Calculated properties

At the r2SCAN level, Ba2InSn7 [P-4m2] shows a number of 5s electrons per tin atom in filled states of 1.5, a centre of gravity of the occupied Sn 5s states with respect to the Fermi energy of -7.40 eV, a number of 5p electrons per tin atom in filled states of 2.8 and a centre of gravity of the occupied Sn 5p states with respect to the Fermi energy of -3.04 eV.
At the r2SCAN+rVV10 level, Tl2TiCl6 [Fm-3m] shows a number of 6s electrons per thallium atom in filled states of 2.0, a mean energy of the filled thallium 6s states measured from the valence band edge of -2.63 eV, a number of 6p electrons per thallium atom in filled states of 0.7, a number of 3d electrons per titanium atom in filled states of 2.4, a number of 3p electrons per chlorine atom in filled states of 5.4 and a mean energy of the filled chlorine 3p states measured from the valence band edge of -1.70 eV.
According to r2SCAN, Au8InSb4 [P-1] has a number of 5s electrons per antimony atom in filled states of 1.8, a centre of gravity of the occupied Sb 5s states with respect to the Fermi energy of -9.31 eV, a number of 5p electrons per antimony atom in filled states of 3.4 and a centre of gravity of the occupied Sb 5p states with respect to the Fermi energy of -3.42 eV.
According to r2SCAN+rVV10, C₁₇H₁₆O₄S₂ [C2/c, No. 15] has a number of 2p electrons per carbon atom in filled states of 2.9, a mean energy of the filled carbon 2p states measured from the valence band edge of -4.45 eV, a number of 1s electrons per hydrogen atom in filled states of 0.7, a mean energy of the filled hydrogen 1s states measured from the valence band edge of -5.65 eV, a number of 2p electrons per oxygen atom in filled states of 4.8 and a mean energy of the filled oxygen 2p states measured from the valence band edge of -3.47 eV.